Q: What does DD-RSH-CAM give for interstitial As in Si2CN4 (space group Aea2)?
A: The d_NN(As–C) at q = -3 is 1.97 Å.

Task: estimate the DD-RSH-CAM result for the arsenic interstitial in 4H-SiC (remark: the guest may have taken a host atom's site; this charge state isn't settled).
Answer: d_NN(As–C) at q = +5 1.90 Å, d_NN(As–Si) at q = +2 2.20 Å, d_NN(As–Si) at q = +1 2.21 Å, d_NN(As–Si) at q = 0 2.20 Å and d_NN(As–Si) at q = -1 2.19 Å